First-principles data

Task: estimate the DFT-PBEsol result for monoclinic ScAg<sub>2</sub>InS<sub>4</sub> [No. 10].
Answer: m<sub>e</sub>* 0.33 m_0

Q: What does r²SCAN+SOC give for tetragonal CsLi<sub>2</sub>Cl<sub>3</sub> [No. 115]?
A: The m<sub>e</sub>* is 0.70 m_0.

Q: What does DFT-PBEsol give for AgInGeS4 [I-4, tetragonal]?
A: The m<sub>e</sub>* is 0.22 m_0.

Q: What does rev-vdW-DF2 give for monoclinic Pd<sub>2</sub>GeO<sub>6</sub> [No. 12]?
A: The m<sub>e</sub>* is 0.98 m_0.

Task: estimate the rVV10 result for monoclinic C12H8AgN5O3 [C2] (external pressure of 4.5 GPa).
Answer: m<sub>e</sub>* 1.87 m_0

Q: What does DFT (LDA) give for orthorhombic CFN [No. 59]?
A: The m<sub>e</sub>* is 1.31 m_0.

Q: What does MS-PBEl give for monoclinic Ba<sub>2</sub>BiSb<sub>3</sub>S<sub>8</sub> [No. 8]?
A: The m<sub>e</sub>* is 0.28 m_0.

Task: estimate the r²SCAN+rVV10 result for monoclinic C<sub>2</sub>H<sub>5</sub>N<sub>3</sub>O<sub>3</sub> [No. 9] (at 3 GPa) (remark: doubtful).
Answer: m<sub>e</sub>* 2.27 m_0